- ZrV2O4 [Imma]: optPBE-vdW (remark: doubtful: it includes the strain energy of another functional's geometry) E_form -2.66 eV/atom
- manganese monoselenide (MnSe) [I-4m2]: PBEsol+DMFT largest persistent d-electron local moment in the paramagnet 4.814 μ_B, instantaneous d-shell moment (maximum over sites) 4.832 μ_B
- KRb3Br2Cl2F4 [Amm2]: r²SCAN effective mass of electrons 1.47 m_0
- Rb2CaF4 [I4/mmm]: HSE (remark: doubtful) harmonic mean of the directional hole effective masses 5.487 m_0
- GaAl2B2As5 [R3m]: PBE0-1/3 volume 19.0 Å^3/atom
- wakefieldite (yttrium vanadate): r²SCAN E_form -3.30 eV/atom
- La2CuSi [Pmmm]: WC theoretical bandgap energy 0.00 eV
- InAlB2N4 [I-42m]: PET-OMAD-S (machine-learned potential) B0 232 GPa